First-principles data

crystal & symmetry & method & result \\
\hline
antimony oxysulfide & P4/nmm, no. 129 & r²SCAN+rVV10 & mean atoms-in-molecules (AIM) basin volume for Sb 18.8 Å³; mean atoms-in-molecules (AIM) basin volume for O 11.5 Å³; mean atoms-in-molecules (AIM) basin volume for S 25.2 Å³ \\
Rb$_3$NaS$_2$ & Ibam, no. 72 & r²SCAN+rVV10 & mean atoms-in-molecules (AIM) basin volume for Rb 30.3 Å³; mean atoms-in-molecules (AIM) basin volume for Na 10.0 Å³; mean atoms-in-molecules (AIM) basin volume for S 45.1 Å³ \\